{"formula": "a free-standing (011) film of 6 cation layers cut from polar orthorhombic (Pca21) HfO2", "case": "polar axis c, with 3 H2O taken up on each face and 1 × (H⁺ taken off on the positive face and H⁺ added on the negative face) per 37 Å² cell", "xc": "r2SCAN+rVV10", "remark": "not checked against measurements", "bulk-normalized polar displacement at the slab center (component along the bulk polarization) [%]": 106, "magnitude of the in-plane cation–anion polar displacement at the film center [Å]": 0.204, "out-of-plane cation displacement relative to the anions at the slab centre (towards the positive face) [Å]": 0.226}
{"formula": "vacuum-separated Hf0.5Zr0.5O2 (010) slab containing 6 cation planes and constructed from the non-centrosymmetric orthorhombic structure (space group Pca2_1)", "case": "polar axis c, Hf and Zr in alternate planes, with 1 × (O replaced by NH) on each face per 27 Å² cell", "xc": "r2SCAN+rVV10", "remark": "not checked against measurements", "bulk-normalized polar displacement at the slab center (component along the bulk polarization) [%]": 88, "magnitude of the in-plane cation–anion polar displacement at the film center [Å]": 0.255, "magnitude of the out-of-plane cation–anion polar displacement at the film center [Å]": 0.000}